DFT results

amorphous Ta79Si16Nb5 oxide by r2SCAN+rVV10 (remark: a learned potential made the glass) → material density 6.501 g/cm^3, modulus of elasticity 86.6 GPa, average cation coordination number 5.37, bond length (mean) 1.912 Å, formation energy per atom -2.99 eV/atom
melt-quenched amorphous HfAlLaSiON (17 at.% Hf, 16.2 at.% Al, 1.8 at.% La, 1.8 at.% Si, 60 at.% O and 3.2 at.% N) by r2SCAN+rVV10 (remark: a learned potential made the glass) → material density 6.656 g/cm^3, modulus of elasticity 139 GPa, average cation coordination number 5.50, bond length (mean) 2.014 Å, formation energy per atom -3.37 eV/atom
melt-quenched amorphous HfAlON (31.9 at.% Hf, 3.5 at.% Al, 55.5 at.% O and 9 at.% N) by r2SCAN+rVV10 (remark: a learned potential made the glass) → material density 9.139 g/cm^3, modulus of elasticity 146 GPa, average cation coordination number 6.06, bond length (mean) 2.093 Å, formation energy per atom -3.37 eV/atom
a-Ni-Ta-La (17 at.% Ta and 16 at.% La, balance Ni) by r2SCAN (remark: a learned potential made the glass) → material density 9.854 g/cm^3, average coordination number 11.4, bond length (mean) 2.749 Å, formation energy per atom -0.147 eV/atom
melt-quenched amorphous Ge-Te-Sb (38 at.% Te and 16 at.% Sb, balance Ge) by r2SCAN+rVV10 (remark: a learned potential made the glass) → material density 5.603 g/cm^3, modulus of elasticity 34.1 GPa, average coordination number 3.16, bond length (mean) 2.684 Å, formation energy per atom 0.0867 eV/atom
a-Co-Hf-B-Si (19 at.% Hf, 16 at.% B and 5 at.% Si, balance Co) by r2SCAN (remark: a learned potential made the glass) → material density 10.19 g/cm^3, average coordination number 11.8, bond length (mean) 2.539 Å, formation energy per atom -0.188 eV/atom
melt-quenched amorphous aluminum hafnium oxide (Hf/(Al+Hf) = 0.35) by r2SCAN+rVV10 (remark: a learned potential made the glass) → material density 5.863 g/cm^3, modulus of elasticity 147 GPa, average cation coordination number 5.20, bond length (mean) 1.933 Å, formation energy per atom -3.40 eV/atom
amorphous Fe57B25P18 by r2SCAN (remark: a learned potential made the glass) → material density 6.464 g/cm^3, average coordination number 10.8, bond length (mean) 2.384 Å, formation energy per atom -0.0640 eV/atom
melt-quenched amorphous Se-S-Sb (29 at.% S and 23 at.% Sb, balance Se) by r2SCAN+rVV10 (remark: a learned potential made the glass) → material density 4.276 g/cm^3, modulus of elasticity 15.1 GPa, bond length (mean) 2.471 Å, formation energy per atom -0.0503 eV/atom
melt-quenched amorphous hafnium aluminum titanium oxide (Al/(Hf+Al+Ti) = 0.36, Ti/(Hf+Al+Ti) = 0.09) by r2SCAN+rVV10 (remark: a learned potential made the glass) → material density 7.141 g/cm^3, modulus of elasticity 146 GPa, average cation coordination number 5.71, bond length (mean) 2.007 Å, formation energy per atom -3.51 eV/atom
melt-quenched amorphous indium zinc hafnium tin oxide (Zn/(In+Zn+Hf+Sn) = 0.29, Hf/(In+Zn+Hf+Sn) = 0.08, Sn/(In+Zn+Hf+Sn) = 0.08) by r2SCAN+rVV10 (remark: a learned potential made the glass) → material density 6.779 g/cm^3, modulus of elasticity 107 GPa, average cation coordination number 5.30, bond length (mean) 2.107 Å, formation energy per atom -1.90 eV/atom
melt-quenched amorphous zirconium niobium titanium oxide (Nb/(Zr+Nb+Ti) = 0.35, Ti/(Zr+Nb+Ti) = 0.29) by r2SCAN+rVV10 (remark: a learned potential made the glass) → material density 4.688 g/cm^3, modulus of elasticity 102 GPa, average cation coordination number 5.96, bond length (mean) 2.026 Å, formation energy per atom -3.24 eV/atom
melt-quenched amorphous As-S-Se (28 at.% S and 25 at.% Se, balance As) by r2SCAN+rVV10 (remark: a learned potential made the glass) → material density 3.864 g/cm^3, modulus of elasticity 15.9 GPa, average coordination number 2.47, bond length (mean) 2.370 Å, formation energy per atom -0.0382 eV/atom
melt-quenched amorphous hafnium barium oxide (Hf0.78Ba0.22O1.78) by r2SCAN+rVV10 (remark: a learned potential made the glass) → material density 8.195 g/cm^3, modulus of elasticity 98.5 GPa, average cation coordination number 6.43, bond length (mean) 2.282 Å, formation energy per atom -3.65 eV/atom
melt-quenched amorphous indium aluminum tungsten oxide (Al/(In+Al+W) = 0.16, W/(In+Al+W) = 0.14) by r2SCAN+rVV10 (remark: a learned potential made the glass) → material density 6.507 g/cm^3, modulus of elasticity 97.6 GPa, average cation coordination number 5.45, bond length (mean) 2.070 Å, formation energy per atom -2.08 eV/atom
amorphous In39Sn39Zn22 oxide by r2SCAN+rVV10 (remark: a learned potential made the glass) → material density 6.578 g/cm^3, modulus of elasticity 119 GPa, average cation coordination number 5.53, bond length (mean) 2.096 Å, formation energy per atom -1.75 eV/atom